Calculated properties

Ru segregated to the coincidence interface between Mo(110) and N-terminated wurtzite AlN(000-1), one solute atom per 0.84 nm², matched at 6:5 surface cells, rotated by 19.5°, AlN strained by 1.4% and -0.6% by DFT-r2SCAN (remark: not checked against measurements; an idealized interface, with no sites tried inside the AlN; includes a transfer of charge that parted faces wouldn't have) → surface segregation energy, substitutional solute in bulk Mo to the AlN fracture surface, negative if bound -0.17 eV
Ir at the Σ13 (510)[001] symmetric tilt grain boundary in bcc Mo, one solute atom per 0.76 nm² by DFT-r2SCAN (remark: not checked against measurements) → solute segregation energy at the as-cleaved fracture surface, no redistribution to more stable sites, relative to a substitutional site in bulk Mo (negative means attraction to the surface) -1.38 eV
Au segregant at the N-terminated Mo(110)/TiN(111) coincidence interface, one solute atom per 0.98 nm², matched at 14:13 surface cells, rotated by 0.8°, TiN strained by 0.2% and -2.7% by DFT-r2SCAN (remark: not checked against measurements; an idealized interface, with no sites tried inside the TiN; the fracture surfaces are metastable) → ΔE_seg (free surface) for a solute moving from a bulk Mo substitutional site onto the Mo fracture surface, negative if bound -2.46 eV
Pd at the Mo/TaN coincidence phase boundary, (110) plane of Mo against the Ta-terminated (0001) plane of WC-type TaN, one solute atom per 1.05 nm², matched at 15:14 surface cells, rotated by 0.4°, TaN strained by 1.4% and -0.7% by DFT-r2SCAN (remark: not checked against measurements; an idealized interface, with no sites tried inside the TaN; the host has moments that may be an artifact) → surface segregation energy, substitutional solute in bulk Mo to the TaN fracture surface, negative if bound -2.03 eV
hafnium at the coincidence boundary joining the (110) planes of molybdenum and body-centred cubic tantalum, one solute atom per 0.63 nm², matched at 9:8 surface cells, rotated by 19.5°, Ta strained by 1.1% and 1.1% by DFT-r2SCAN (remark: not checked against measurements; an idealized interface, with no sites tried inside the Ta; an atom of the conductor has entered the other material) → segregation energy E_seg^surf for the Ta free surface exposed by fracture, measured from a substitutional bulk Mo site (< 0 if bound) 1.14 eV